Computed values

At the PBEsol level, TiCu (space group P4/mmm, tetragonal) (fixed TiAl cell) (remark: doubtful) shows a net magnetic moment μ of 0.15 μB per atom. At the PBE+D3(BJ) level, CuPt-ordered Ga0.5Al0.5As (space group R3m, rhombohedral) shows a mean atomic volume of 23.3 Å^3/atom. According to PBEsol, α-Sn (space group Fd-3m) (+0.5% biaxial strain in the (001) plane) has a density of states within about 0.2 eV of the Fermi energy of 0.072 states/eV per atom, a GH of 21.73 GPa, a VRH Young's modulus of 55.45 GPa, a νH of 0.276, a longitudinal sound velocity vl (polycrystalline) of 3.529 km s⁻¹ and a transverse wave speed cT in a polycrystalline solid of 1.964 km s⁻¹. Measurements on unstrained Sn (I41/amd) find a shear modulus of 21 GPa, a Poisson's ratio of 0.34 (298 K) and a transverse speed of sound of 1670 m/s, or 1.67 km/s (298 K, rolled). Measurements on unstrained Sn (phase not stated) find a longitudinal speed of sound of 3.32 km/s (plate (bulk) velocity). Measurements on unstrained Sn (tetragonal (white tin), I41/amd) find a Young's modulus of 53 GPa. At the PBEsol level, ε-FeSi (space group P213) (at 4 GPa) shows a mean atomic volume of 10.5 Å^3/atom.